Computed values

Task: estimate the DD-PBE0 on HSE06 geometries result for a substitutional F impurity at the N site paired with a substitutional In impurity at the Ga site (F_N–In_Ga) in GaN (charge +1, spin 1/2, about Cs symmetry, nucleus: Ga with 3 N at 1.90 to 1.91 Å and 1 F at 2.10 Å, 3.33 Å from the atom with the most spin, mean of 2 alike) (remark: this charge is never the stable one).
Answer: C_Q(⁶⁹Ga) 76.8 MHz and Voronoi atomic spin population ρ 0.044 electrons

Task: estimate the DFT-r2SCAN result for V diffusion along the [1-210] symmetric tilt boundary with a (10-12) boundary plane in hcp Ru (remark: this method missed its lab check).
Answer: segregation energy relative to the most stable site in bulk Ru (negative = favourable) -0.42 eV

Task: estimate the ωB97M-V/SMD//B3LYP-D4 result for H2SO4-mediated Ga–As bond scission in the GaAs model cluster Ga(OH)2(H2O)-AsH2 in water (3 further explicit waters, etchant at 1 mol/L, its parts already together, a path on which the metal first binds the new group) (remark: this method missed its lab check; includes the metal's uptake of water; the metal may hold too few waters).
Answer: free energy of the product complex with respect to the isolated reactants at 25 °C -54.0 kJ mol⁻¹

Task: estimate the DFT-PBEsol result for TaC (space group Fm-3m, No. 225) (in shear on (111) along [11-2], other stresses relaxed) (remark: past the first instability in r2SCAN).
Answer: Cauchy shear stress at 56% shear strain 57.0 GPa

Q: What does DFT-r2SCAN give for cleavage through a sheet of interstitial B in the (111) plane of Rh (space group Fm-3m) (4.0 B per nm² or 1 per 4 primitive cells of the plane, neutral cell, cut between atomic planes 2.19 Å apart) (remark: r2SCAN probably overstates the clean faces' magnetism)?
A: The energy per unit area to pull the two half-crystals rigidly apart by 0.25 Å is 0.407 J/m2, the energy per unit area to pull the two half-crystals rigidly apart by 0.45 Å is 1.023 J/m2, the energy per unit area to pull the two half-crystals rigidly apart by 0.53 Å is 1.290 J/m2, the energy per unit area to pull the two half-crystals rigidly apart by 0.65 Å is 1.690 J/m2, the energy per unit area to pull the two half-crystals rigidly apart by 0.9 Å is 2.457 J/m2 and the energy per unit area to pull the two half-crystals rigidly apart by 1.4 Å is 3.545 J/m2.

Task: estimate the DFT-r2SCAN result for an In atom (bonded to 5 O; 3.50 Å from the defect) at an O vacancy with one H 3.6 Å away (charge -1; as H on metal; the missing O was bonded to 2 In, 1 Ga and 1 Zn; the metals nearest to the vacant site are Zn at 1.8 Å, In at 1.8 Å, Zn at 2.5 Å, In at 2.7 Å and In at 3.5 Å) in amorphous indium gallium zinc oxide with an atomic ratio of In:Ga:Zn = 4:1:1 (remark: such values missed their lab check, which had only other elements; a learned potential made the glass; it may ionize in a larger cell; metals trap two of the electrons, and in HSE06 such forms are almost never as stable as charge +1).
Answer: ¹¹⁵In C_Q -239 MHz and asymmetry η_Q of the quadrupole coupling tensor 0.82

Q: What does RPBE//rev-vdW-DF2 give for the reaction Ir(EtCp)(cod)* → Ir(EtCp)* + cod* on Ir(111) precovered with 0.6 (EtCp) per nm² (1.61 nm² cell, cod: 1,5-cyclooctadiene) (remark: a lower path, on which other bonds change too, may exist; DFT didn't follow the whole path)?
A: The transition-state energy referenced to the vapour-phase reactant is 2.47 eV.

Task: estimate the DFT-r2SCAN result for an Au interstitial defect (Au_i) in CuAu-I ordered In0.5Ga0.5As (an ordered alloy, in the lowest form on its migration path) (remark: a rival form or path lies close; not checked against measurements).
Answer: lowest diagonal component of the elastic dipole tensor in its principal axes, for charge state +1 and a Fermi level at the valence band edge (positive if it swells the crystal) 7.6 eV, P_2 (principal elastic dipole components ordered P_1 ≤ P_2 ≤ P_3, positive = expansive), q = +1, E_F = E_VBM 13.9 eV and largest principal value of the elastic dipole tensor in charge state +1 with the Fermi level at the VBM (positive for lattice expansion) 17.1 eV

Task: estimate the r2SCAN+rVV10 result for the band of the antisymmetric Al-O stretch of OH bonded to three Al (mixed with the skeletal bend at Al bonded to six O; one mode per cell) at the reacting site after the step O-SiMe3* + AlMe3 → O-AlMe2* + SiMe4 (earlier: SiMe3(NMe2) binds at O-H and loses NMe2 as HNMe2) on hydroxylated (0001) surface of α-Al2O3 at a bridging OH coverage of 15.3 nm⁻² (1.4 nm² cell) (remark: the product may have lower forms; less sure, as it couples to atoms that were held).
Answer: fraction of the band's vibrational character from the assigned motion 33 %

Q: What does PBEsol on HSE06 geometries give for an O vacancy with added 2 H (charge +4; 0.5 Å into the amorphous SiO2 from the interface; nearest its centre are H at 0.9 Å, O at 1.5 Å and O at 2.1 Å) in a stack of layer of (001)-oriented m-HfO2 with an amorphous SiO2 underlayer (remark: atoms' shifts narrowly missed their lab check; one small model of the interface; atoms move off their sites; the passivant doesn't stay bonded at the defect)?
A: The change in initial-state O 1s binding energy caused by the defect at one atom 1.5 Å from its centre is 3.32 eV, the change in initial-state O 1s binding energy caused by the defect at one atom 2.1 Å from its centre is 1.14 eV, the change in initial-state O 1s binding energy caused by the defect at one atom 2.3 Å from its centre is 0.89 eV, the change in initial-state Si 2p binding energy caused by the defect at one atom 2.8 Å from its centre is 1.77 eV, the change in initial-state O 1s binding energy caused by the defect at one atom 2.9 Å from its centre is 1.06 eV and the change in initial-state O 1s binding energy caused by the defect at one atom 3.2 Å from its centre is 1.56 eV.

Task: estimate the ωB97M-V//ωB97X-D3(BJ) result for gaseous CoCp(CO)(SMe2) (name: carbonyl(cyclopentadienyl)(dimethyl sulfide)cobalt) (remark: spin-contaminated).
Answer: Co 3d AO contribution to the excess-electron MO (fragmented anion) 65 %, Co 4s AO contribution to the excess-electron MO (fragmented anion) 21 %, C 2p AO contribution to the excess-electron MO (fragmented anion) 8 % and ⟨r²⟩^(1/2) of the extra electron's orbital in the dissociated anion 1.4 Å

Q: What does transition-state theory with Eckart tunneling on r2SCAN-D4//ωB97X-D3(BJ) give for the gas-phase protolysis MoH2Cp2 + H2O2 → MoH(OOH)Cp2 + H2 (remark: the same calculation in ωB97M-V missed its lab check on rates)?
A: The log10 rate constant (cm3 molecule-1 s-1, 100 °C, high-P limit) is -37.1, the log10 rate constant (cm3 molecule-1 s-1, 200 °C, high-P limit) is -32.2, the log10 rate constant (cm3 molecule-1 s-1, 300 °C, high-P limit) is -28.9 and the log10 rate constant (cm3 molecule-1 s-1, 400 °C, high-P limit) is -26.5.

Task: estimate the DFT-r2SCAN result for a suspended 0.63 nm diameter [100]-oriented nanowire of Cu3Al (space group Pmmn, No. 59) (with the a axis shorter than b, 11 atoms per repeat, as Al3Cu8).
Answer: fraction of bulk bonds broken in the ideal cut (bond cutoff 3.08 Å) 39 % and undercoordinated atom fraction (as cut, before relaxation) 100 %

Task: estimate the HSE06 on r2SCAN geometries result for an O atom (bonded to 1 Ga and 2 Zn; 2.87 Å from the defect) at an O vacancy holding two H (charge 0; as two H on metals; the missing O was bonded to 1 Ga and 3 Zn; nearest metals Ga at 1.7 Å, Zn at 2.2 Å, Zn at 2.4 Å, Zn at 2.5 Å and Zn at 3.3 Å) in amorphous GaZnO_x (Ga/Zn = 1/2) (remark: such values missed their lab check; a learned potential made the glass; includes a lasting rearrangement of the glass).
Answer: C_Q(¹⁷O) 4.87 MHz

Q: What does DFT-HSE06 give for a substitutional Hg impurity at the Al site (Hg_Al) in AlN (charge +1, spin 1, about Cs symmetry, nucleus: N with 3 Al at 1.85 to 1.90 Å and 1 Hg at 2.11 Å, 3.52 Å from the atom with the most spin, mean of 2 alike)?
A: The N_p↑ − N_p↓ in the atom's PAW sphere is 0.122 electrons.

Q: What does LAK on r2SCAN geometries give for an In atom (bonded to 4 O and 1 H; to 5 O without the defect; 2.26 Å from the defect) at an O vacancy holding one H (charge +1; as H on metal; the missing O was bonded to 2 In and 1 Ga; nearest metals Ga at 1.9 Å, In at 2.3 Å, In at 2.3 Å, Zn at 3.0 Å and In at 3.7 Å) in amorphous In-Ga-Zn oxide (In:Ga:Zn = 1:2:1) (remark: such values missed their lab check, which had only other elements; a learned potential made the glass)?
A: The ¹¹⁵In C_Q is -273 MHz.

Q: What does ωB97M-V//r2SCAN+rVV10 give for CF4 on a suspended single layer of WSe2 (coverage 0.66 per nm², intact) (remark: not checked against measurements)?
A: The energy of adsorption, negative when adsorption is favorable is -0.19 eV.

Task: estimate the ωB97X-D3(BJ) result for the gas-phase ligand exchange SiH2Cl2 + SiH4 → SiH3Cl + SiH3Cl.
Answer: product Si-H bond length (bond formed by the reaction) 1.48 Å, Si–H Mayer bond order in the product (new bond) 0.95, product Si-Cl bond length (bond formed by the reaction) 2.05 Å, Si–Cl Mayer bond order in the product (new bond) 1.13 and Hirshfeld charge on Si in the product 0.34 e

Task: estimate the PBEsol ΔSCF on r2SCAN+rVV10 geometries result for an N atom (bonded to 2 C and Hf; one of 2 alike) of intact adsorbed Hf(NEtMe)4 on clean Si(100)-p(2×2) surface with asymmetric dimers (coverage 0.42 per nm²) (remark: not checked against measurements).
Answer: XPS chemical shift of N 1s referenced to N bonded to 2 C and one Hf in TEMAHf vapor 0.22 eV

Q: What does ωB97M-V/SMD//B3LYP-D4 give for aqueous acid attack by H3O⁺ on cluster-modeled SiO2 (Si(OSiH3)(OH)2-OH) with hydrolytic Si-O bond rupture (3 further explicit waters, etchant at 1 mol/L, associative path) (remark: this method missed its lab check; probably too high, as the hydronium must stay beside the bond)?
A: The free energy of the pre-reaction complex with respect to the isolated reactants at 25 °C is 28.7 kJ mol⁻¹, the ΔG_TS1 referenced to the separate reactants (Si–O bond making and H transfer, T = 25 °C) is 71.4 kJ mol⁻¹, the Gibbs energy of the addition intermediate at 25 °C measured from the isolated reactants is 60.8 kJ mol⁻¹, the ΔG(TS2, Si–O cleavage + H transfer) vs. separated reactants at 25 °C is 71.0 kJ mol⁻¹ and the free energy of the product complex with respect to the isolated reactants at 25 °C is 30.2 kJ mol⁻¹.

Task: estimate the HISS result for interstitial F in amorphous In-Ga-Zn oxide (In:Ga:Zn = 3:1:2) (at a site where it rests at charge -1 as a fluoride ion, with F bonded to In at 2.27 Å, In at 2.28 Å, In at 2.44 Å, Fermi level at the conduction band minimum, against ½F2) (remark: a learned potential made the glass; not checked against measurements; one site in one model; includes a lasting rearrangement of the glass).
Answer: defect formation energy, q = -1 -3.40 eV

Q: What does r2SCAN ΔSCF on HSE06 geometries give for an O atom (bonded to 1 H at 0.98 Å and 2 In at 2.11 to 2.20 Å; bonded to the added H; 4.1 Å into the amorphous InGaZnO4 from the interface) at C on O's site with added H (charge +7; 2.8 Å into the amorphous InGaZnO4 from the interface) in a stack of all-amorphous Al2O3-on-InGaZnO4 stack (remark: atoms' shifts narrowly missed their lab check; one small model of the interface; includes a wider rearrangement of the stack; an unsure alignment; atoms move off their sites)?
A: The O 1s binding energy shift with respect to the same atom without the defect is 2.64 eV.

Q: What does PBEsol on r2SCAN geometries give for interstitial Co in amorphous HfAl2O5 (charge +3, Fermi level at mid-gap, mean over cells' lowest sites) (remark: not checked against measurements; a learned potential made the glass)?
A: The solution energy relative to bulk Co is 2.80 eV and the solution energy referenced to the isolated Co atom is -3.02 eV.

Q: What does HISS give for interstitial O2 in an amorphous In–Ga–Zn oxide with atomic ratio In:Ga:Zn = 1:1:2 (mean over sites beside voids) (remark: a learned potential made the glass; not checked against measurements, and a related check on crystals missed)?
A: The effective Hubbard correlation energy U of the defect is 0.01 eV.